Mo2Zr2C3 in R3m, no. 160, neutral zirconium self-interstitial (Zr(i)), 28-atom supercell, elemental reference states | r2SCAN+D3(BJ)-ATM | formation energy: 4.04 eV
In8Se7S in P3m1, no. 156, neutral selenium vacancy (V(Se)) (site 7 of 7), 48-atom supercell, elemental reference states | HSE06+D3(BJ) (remark: doubtful: it includes the strain energy of another functional's geometry) | formation energy: 2.88 eV
SnCs3PSe7 in P-1, no. 2, neutral cesium vacancy (V(Cs)) (9-fold site), 24-atom supercell, elemental reference states | SCAN+rVV10 (remark: doubtful: it includes the strain energy of another functional's geometry) | formation energy: 4.05 eV
MgCu6O8 in Fm-3m, neutral Mg-on-Cu antisite, 30-atom cell, from the pure elements | GGA-PBEsol | formation energy: -3.09 eV
Ga7InBa2 in P-4m2, no. 115, neutral interstitial oxygen (O(i)), 30-atom supercell, elemental reference states | HSE (remark: doubtful: it includes the strain energy of another functional's geometry) | formation energy: -2.60 eV
MgScPtCu in F-43m, neutral Pt-on-Mg antisite, 32-atom cell, from the pure elements | GGA-PBEsol | formation energy: 0.03 eV
La6CaTe8 in I4/mmm, no. 139, neutral antisite calcium on the lanthanum sublattice (Ca(La)), 30-atom supercell, elemental reference states | GGA-PBEsol | formation energy: 0.05 eV
Co9B2Si4 in I-42m, no. 121, neutral cobalt vacancy (V(Co)) (4-fold site), 30-atom supercell, elemental reference states | GGA-PBEsol | formation energy: 1.22 eV
AlCoIrHf in F-43m, no. 216, neutral antisite cobalt on the hafnium sublattice (Co(Hf)), 32-atom supercell, elemental reference states | r²SCAN | formation energy: 2.35 eV
Ir4ZrMg3 in Im-3m, no. 229, neutral magnesium vacancy (V(Mg)), 32-atom supercell, elemental reference states | mBEEF (remark: doubtful: it includes the strain energy of another functional's geometry) | formation energy: 4.22 eV
I in Cmcm, neutral I interstitial, 32-atom cell, from the pure elements | r2SCAN+D3(BJ) (remark: doubtful) | formation energy: 1.53 eV
PdRhCa2 in Fm-3m, no. 225, neutral interstitial hydrogen (H(i)), 32-atom supercell, elemental reference states | BLYP (remark: doubtful: it includes the strain energy of another functional's geometry) | formation energy: -0.52 eV
La2Pt4Ga3Si in C222, neutral Pt vacancy (site 3 of 3), 30-atom cell, from the pure elements | WC (remark: doubtful: it includes the strain energy of another functional's geometry) | formation energy: 2.73 eV
ZrHfY2N4 in P2/m, no. 10, neutral antisite hafnium on the yttrium sublattice (Hf(Y)) (site 2 of 2), 32-atom supercell, elemental reference states | r²SCAN | formation energy: 0.79 eV
PbCs2F6 in P-3m1, no. 164, neutral lead self-interstitial (Pb(i)), 27-atom supercell, elemental reference states | r2SCAN+rVV10 | formation energy: -0.87 eV
PdFr2H6 in Fm-3m, no. 225, neutral hydrogen self-interstitial (H(i)), 36-atom supercell, elemental reference states | MS0 (remark: doubtful: it includes the strain energy of another functional's geometry) | formation energy: 2.22 eV
ZnNi4Sc in F-43m, no. 216, neutral antisite zinc on the nickel sublattice (Zn(Ni)), 24-atom supercell, elemental reference states | MACE-MPA-0 (machine-learned potential) | formation energy: -0.04 eV
NbHf4TiC6 in P3m1, no. 156, neutral carbon self-interstitial (C(i)), 48-atom supercell, elemental reference states | GGA-PBEsol | formation energy: 2.70 eV
SnSi3 in P3m1, no. 156, neutral tin vacancy (V(Sn)) (site 1 of 3), Si-rich environment, 36 atoms per supercell | HSE (remark: doubtful: it includes the strain energy of another functional's geometry) | formation energy: 3.62 eV
In8PAs3Sb4 in Pm, no. 6, neutral indium vacancy (V(In)) (site 5 of 8), 32-atom supercell, elemental reference states | PET-OMAD-S (machine-learned potential) | formation energy: 2.35 eV
Ga4Se3Te3 in Cm, no. 8, neutral antisite gallium on the tellurium sublattice (Ga(Te)) (site 2 of 3), 30-atom supercell, elemental reference states | r²SCAN | formation energy: 1.84 eV
Hf3Co4Si4 in Immm, neutral Co-on-Hf antisite (6-fold site), 33-atom cell, from the pure elements | OFR2 (remark: doubtful: it includes the strain energy of another functional's geometry) | formation energy: 3.15 eV
Ga3In5Te3Se5 in P1, no. 1, neutral tellurium vacancy (V(Te)) (site 3 of 3), 32-atom supercell, elemental reference states | PET-MAD-S 1.6+D3(BJ) (machine-learned potential) | formation energy: 2.34 eV
AgRb2AsS4 in P-1, no. 2, neutral silver vacancy (V(Ag)), 32-atom supercell, elemental reference states | r2SCAN+D4+SOC (remark: doubtful: it includes the strain energy of another functional's geometry) | formation energy: 1.31 eV
CuPd14Ta in P4/mmm, no. 123, neutral antisite copper on the palladium sublattice (Cu(Pd)) (site 5 of 5), 32-atom supercell, elemental reference states | r²SCAN | formation energy: 0.01 eV
Sn2Ge3C in Cm, no. 8, neutral carbon self-interstitial (C(i)), 30-atom supercell, elemental reference states | GGA-PBEsol | formation energy: 1.46 eV
PtRhRuNb in Pmmm, no. 47, neutral ruthenium vacancy (V(Ru)), 32-atom supercell, elemental reference states | PET-OMat-S (machine-learned potential) | formation energy: 1.56 eV
CuMnFe4O8 in F-43m, neutral Li interstitial, 28-atom cell, from the pure elements | r2SCAN+rVV10 (remark: doubtful: it includes the strain energy of another functional's geometry) | formation energy: -1.59 eV
SnGe4Si7 in P3m1, no. 156, neutral tin self-interstitial (Sn(i)), 36-atom supercell, elemental reference states | r²SCAN | formation energy: 3.84 eV
Al2Ga2InN5 in Imm2, no. 44, neutral interstitial oxygen (O(i)), 30-atom supercell, elemental reference states | SevenNet-0 (machine-learned potential) | formation energy: 1.25 eV
Ca2BiSb in R3m, neutral Ca vacancy (site 2 of 2), 32-atom cell, from the pure elements | r²SCAN | formation energy: 2.96 eV
Cd5ZnS2Te4 in Pm, neutral Zn interstitial, 24-atom cell, from the pure elements | DFT-LDA (remark: doubtful: it includes the strain energy of another functional's geometry) | formation energy: 1.72 eV